DFT results

Ni3PdPt4Bi8 [P-3m1] was studied in r2SCAN meta-GGA, where its formation energy equals -0.17 eV/atom.
Within r2SCAN+SOC, Cu₂HgSiS₂Se₂ [No. 42] (remark: doubtful: it includes the strain energy of another functional's geometry) is found to have a formation energy of -0.43 eV/atom.
Within optB88-vdW, La₂Ir₂Cu [No. 71] (remark: doubtful: it includes the strain energy of another functional's geometry) is found to have a formation energy of -0.62 eV/atom.
AgSn₄Se₅ [No. 87] was studied in HSE06 hybrid DFT (remark: doubtful: it includes the strain energy of another functional's geometry), where its formation energy equals -0.35 eV/atom.
CaFe₂Si₂ [No. 139] was studied in rMS-RPBEl (remark: doubtful: it includes the strain energy of another functional's geometry), where its formation energy equals -0.33 eV/atom.
Within HSE06 hybrid DFT, Nb4B2SnS [P-6m2] (remark: doubtful: it includes the strain energy of another functional's geometry) is found to have a formation energy of -0.81 eV/atom.
Within DFT (PBEsol), Y₃Ir₂NiAl₃ [No. 189] is found to have a formation energy of -0.79 eV/atom.
ordered In₀.₃Ga₀.₅Al₀.₂P₀.₆As₀.₄ [No. 5] was studied in SG4, where its formation energy equals -0.27 eV/atom.
Within DFT (PBEsol), SmMoO4 [I41/amd] is found to have a formation energy of -2.57 eV/atom.
Within TPSS, ordered Hf₀.₇₅Zr₀.₂₅S₀.₅Se₁.₅ [No. 6] (remark: doubtful: it includes the strain energy of another functional's geometry) is found to have a formation energy of -1.44 eV/atom.
Sn₃S₄Te₂ [No. 12] was studied in optB88-vdW, where its formation energy equals -0.43 eV/atom.
Ba₃W₂O₉ [No. 167] was studied in HSE06 hybrid DFT, where its formation energy equals -2.70 eV/atom.
Within optB88-vdW, CsCaSbBr₆ [No. 149] (remark: doubtful: it includes the strain energy of another functional's geometry) is found to have a formation energy of -1.66 eV/atom.
Within SevenNet-0 (machine-learned potential), Mg₃Y₂Cu [No. 194] is found to have a formation energy of -0.10 eV/atom.
LaScP [I4/mmm] was studied in PET-OMat-S (machine-learned potential), where its formation energy equals -1.05 eV/atom.
C14 MgIr₂ was studied in r2SCAN+SOC (remark: doubtful: it includes the strain energy of another functional's geometry), where its formation energy equals -0.32 eV/atom.